We ran r2SCAN+D3(BJ)-ATM on Li substituting for Na in NaLa2RuO6 in P21/c (1 in 4) (remark: not the ground state) and found that its substitution energy is -0.50 eV.